Computed values

We ran PET-OMAD-S (machine-learned potential) on TiHf2Si6 (C222) and found that its compression modulus is 135 GPa.